First-principles data

Formula, Symmetry, System, Functional, Minimum optical phonon frequency ω_min at the Γ point (imaginary modes negative) [cm-1]
Pb₂Pd₃Ga, R3̄m, -, PET-MAD-S 1.6 (machine-learned potential), -33.69
ZrTiCo₂Sb₂, P4̄m2, -, PET-OMat-S+D3(BJ) (machine-learned potential), 108.8
CdHg₄ZnS₆, Cm, -, PET-OMat-S (machine-learned potential), 26.35
zinc-blende indium arsenide, F4̄3m, -2.4% biaxial strain in the (001) plane, r2SCAN+D3(BJ), 218.4